First-principles data

Calculations on an I4mm BST50(100) [perovskite (110)]/Immm CsS(011) stack with r2SCAN+rVV10 with HSE06 band edges yield a valence-band edge of BaSrTi$_2$O$_6$ above that of CsS of -2.75 eV and a conduction-band edge of BaSrTi$_2$O$_6$ above that of CsS of -2.15 eV. Calculations on a Pca2$_1$ hafnium oxide (210)/Pna2$_1$ zinc germanium nitride (010) stack with r2SCAN+rVV10 with HSE06 band edges yield a valence-band edge of HfO$_2$ above that of ZnGeN$_2$ of -1.39 eV and a conduction-band edge of HfO$_2$ above that of ZnGeN$_2$ of 1.39 eV. With r2SCAN+rVV10 with HSE06 band edges, we obtain for a R3m molybdenum disulfide (0001)/R$\bar{3}$c gallium oxide (0001) stack a valence-band edge of MoS$_2$ above that of Ga$_2$O$_3$ of 1.61 eV and a conduction-band edge of MoS$_2$ above that of Ga$_2$O$_3$ of -1.62 eV. With r2SCAN+rVV10 with HSE06 band edges, we obtain for I4/mmm Ba2HfS4(001) on Fm-3m CaO(100) a valence-band edge of Ba$_2$HfS$_4$ above that of CaO of 1.01 eV and a conduction-band edge of Ba$_2$HfS$_4$ above that of CaO of -2.68 eV. With r2SCAN+rVV10 with HSE06 band edges, we obtain for P4/nmm BaZrN2(001) on P-62m SrAs(10-10) a valence-band edge of BaZrN$_2$ above that of SrAs of -0.538 eV and a conduction-band edge of BaZrN$_2$ above that of SrAs of 0.874 eV. With r2SCAN+rVV10 with HSE06 band edges, we obtain for R-3m NaErS2(10-14) on P-4m2 Ga2AsP(100) [zincblende (110)], fit 2 (remark: 4f levels left out) a valence-band edge of NaErS$_2$ above that of Ga$_2$AsP of -1.97 eV and a conduction-band edge of NaErS$_2$ above that of Ga$_2$AsP of -0.588 eV. With r2SCAN+rVV10 with HSE06 band edges, we obtain for P2/c MgWO4(110) on Cmc21 BaZnF4(010) a valence-band edge of MgWO$_4$ above that of BaZnF$_4$ of 1.69 eV and a conduction-band edge of MgWO$_4$ above that of BaZnF$_4$ of -0.663 eV. With r2SCAN+rVV10 with HSE06 band edges, we obtain for a Fd$\bar{3}$m bismuth stannate (110)/I$\bar{4}$2d copper indium sulfide (110) stack a valence-band edge of Bi$_2$Sn$_2$O$_7$ above that of CuInS$_2$ of -2.64 eV and a conduction-band edge of Bi$_2$Sn$_2$O$_7$ above that of CuInS$_2$ of -0.323 eV. With r2SCAN+rVV10 with HSE06 band edges, we obtain for R-3m NaInS2(10-14) on Pca21 CoAsS(100), fit 2 a valence-band edge of NaInS$_2$ above that of CoAsS of -0.820 eV and a conduction-band edge of NaInS$_2$ above that of CoAsS of 0.200 eV. Calculations on an Ibam silicon diselenide (100)/P4$_2$/mnm iron(II) fluoride (101) stack with r2SCAN+rVV10 with HSE06 band edges yield a valence-band edge of SiSe$_2$ above that of FeF$_2$ of -0.822 eV and a conduction-band edge of SiSe$_2$ above that of FeF$_2$ of -1.88 eV. With r2SCAN+rVV10 with HSE06 band edges, we obtain for P63/mmc WSe2(0001) on R-3m AgScO2(0001) a valence-band edge of WSe$_2$ above that of AgScO$_2$ of -0.321 eV and a conduction-band edge of WSe$_2$ above that of AgScO$_2$ of -2.43 eV. With r2SCAN+rVV10 with HSE06 band edges, we obtain for P21/c TlAsS2(001) on P4/nmm PrOI(001) (remark: 4f levels left out) a valence-band edge of TlAsS$_2$ above that of PrOI of 1.69 eV and a conduction-band edge of TlAsS$_2$ above that of PrOI of -0.475 eV. Calculations on a Fm$\bar{3}$m lead telluride (100)/P3$_1$21 tellurium(10$\bar{1}$0) stack with r2SCAN+rVV10 with HSE06 band edges yield a valence-band edge of PbTe above that of Te of 0.0411 eV and a conduction-band edge of PbTe above that of Te of 0.0146 eV. With r2SCAN+rVV10 with HSE06 band edges, we obtain for a 4H silicon carbide (11$\bar{2}$0)/Cmc2$_1$ Ge$_2$ON$_2$(110) stack a valence-band edge of SiC above that of Ge$_2$ON$_2$ of 2.03 eV and a conduction-band edge of SiC above that of Ge$_2$ON$_2$ of 0.710 eV. Calculations on a Fm$\bar{3}$m argon(100)/Fm$\bar{3}$m magnesium oxide (100) stack with r2SCAN+rVV10 with HSE06 band edges yield a valence-band edge of Ar above that of MgO of -4.92 eV and a conduction-band edge of Ar above that of MgO of -1.20 eV. Calculations on a P4/nmm barium hydride bromide (101)/Pnnm ruthenium diantimonide (110) stack, fit 2 with r2SCAN+rVV10 with HSE06 band edges yield a valence-band edge of BaHBr above that of RuSb$_2$ of -1.67 eV and a conduction-band edge of BaHBr above that of RuSb$_2$ of 1.89 eV. Calculations on a Pnma molybdenum trioxide (100)/F$\bar{4}$3m DyNiSb(110) stack with r2SCAN+rVV10 with HSE06 band edges (remark: 4f levels left out) yield a valence-band edge of MoO$_3$ above that of DyNiSb of -2.95 eV and a conduction-band edge of MoO$_3$ above that of DyNiSb of -0.175 eV. With r2SCAN+rVV10 with HSE06 band edges, we obtain for a P$\bar{4}$m2 InGaP$_2$(100) [zincblende (110)]/I$\bar{4}$2d copper indium diselenide (110) stack a valence-band edge of InGaP$_2$ above that of CuInSe$_2$ of -0.165 eV and a conduction-band edge of InGaP$_2$ above that of CuInSe$_2$ of 0.874 eV. With r2SCAN+rVV10 with HSE06 band edges, we obtain for Fm-3m SrO(100) on Pnma GeS(100), fit 3 a valence-band edge of SrO above that of GeS of -1.35 eV and a conduction-band edge of SrO above that of GeS of 1.74 eV. Calculations on P63/mmc CaIn2P2(10-10) on Fdd2 Ba3P4(010) with r2SCAN+rVV10 with HSE06 band edges yield a valence-band edge of CaIn$_2$P$_2$ above that of Ba$_3$P$_4$ of 0.736 eV and a conduction-band edge of CaIn$_2$P$_2$ above that of Ba$_3$P$_4$ of 0.807 eV. Calculations on Pbam Ca2SnO4(101) on Pm-3m SrTiO3(110) with r2SCAN+rVV10 with HSE06 band edges yield a valence-band edge of Ca$_2$SnO$_4$ above that of SrTiO$_3$ of -0.460 eV and a conduction-band edge of Ca$_2$SnO$_4$ above that of SrTiO$_3$ of 0.679 eV. With r2SCAN+rVV10 with HSE06 band edges, we obtain for a Fd$\bar{3}$m germanium(100)/P6$_3$/mmc copper aluminum oxide (10$\bar{1}$0) stack a valence-band edge of Ge above that of CuAlO$_2$ of 1.97 eV and a conduction-band edge of Ge above that of CuAlO$_2$ of -0.866 eV. With r2SCAN+rVV10 with HSE06 band edges, we obtain for a Fm$\bar{3}$m calcium oxide (100)/Pnma sodium magnesium fluoride (010) stack, fit 2 a valence-band edge of CaO above that of NaMgF$_3$ of 3.27 eV and a conduction-band edge of CaO above that of NaMgF$_3$ of -1.03 eV. Calculations on a P6$_3$/mmc tungsten diselenide (0001)/P2/c yttrium tantalate (001) stack with r2SCAN+rVV10 with HSE06 band edges yield a valence-band edge of WSe$_2$ above that of YTaO$_4$ of 3.42 eV and a conduction-band edge of WSe$_2$ above that of YTaO$_4$ of -0.793 eV. Calculations on a F$\bar{4}$3m beryllium telluride (110)/P$\bar{4}$3m copper vanadium selenide (110) stack with r2SCAN+rVV10 with HSE06 band edges yield a valence-band edge of BeTe above that of Cu$_3$VSe$_4$ of 0.157 eV and a conduction-band edge of BeTe above that of Cu$_3$VSe$_4$ of 0.844 eV. Calculations on a Pbcn calcium metaniobate (100)/Cm AlGa$_3$N$_4$(010) [wurtzite (11-20)] stack with r2SCAN+rVV10 with HSE06 band edges yield a valence-band edge of CaNb$_2$O$_6$ above that of AlGa$_3$N$_4$ of -1.09 eV and a conduction-band edge of CaNb$_2$O$_6$ above that of AlGa$_3$N$_4$ of 0.462 eV. Calculations on a Pnma antimony selenide (101)/I4/mmm Ba$_2$ZrO$_4$(001) stack with r2SCAN+rVV10 with HSE06 band edges yield a valence-band edge of Sb$_2$Se$_3$ above that of Ba$_2$ZrO$_4$ of -0.104 eV and a conduction-band edge of Sb$_2$Se$_3$ above that of Ba$_2$ZrO$_4$ of -3.37 eV. Calculations on a P$\bar{4}$3m copper niobium sulfide (110)/Fm$\bar{3}$m sodium chloride (110) stack, fit 2 with r2SCAN+rVV10 with HSE06 band edges yield a valence-band edge of Cu$_3$NbS$_4$ above that of NaCl of 2.61 eV and a conduction-band edge of Cu$_3$NbS$_4$ above that of NaCl of -1.49 eV. With r2SCAN+rVV10 with HSE06 band edges, we obtain for I-42d ZnSiAs2(101) on C2/m Ga2O3(100) a valence-band edge of ZnSiAs$_2$ above that of Ga$_2$O$_3$ of 2.73 eV and a conduction-band edge of ZnSiAs$_2$ above that of Ga$_2$O$_3$ of 0.252 eV. With r2SCAN+rVV10 with HSE06 band edges, we obtain for a C2/c magnesium metagermanate (11$\bar{1}$)/Pnma YCuS$_2$(100) stack a valence-band edge of MgGeO$_3$ above that of YCuS$_2$ of -2.73 eV and a conduction-band edge of MgGeO$_3$ above that of YCuS$_2$ of -0.795 eV. Calculations on P212121 GeF2(011) on F-43m GaN(110) with r2SCAN+rVV10 with HSE06 band edges yield a valence-band edge of GeF$_2$ above that of GaN of 0.756 eV and a conduction-band edge of GeF$_2$ above that of GaN of 2.89 eV. Calculations on R-3c Ga2O3(0001) on F-43m InP(111)B with r2SCAN+rVV10 with HSE06 band edges yield a valence-band edge of Ga$_2$O$_3$ above that of InP of -1.60 eV and a conduction-band edge of Ga$_2$O$_3$ above that of InP of 1.65 eV.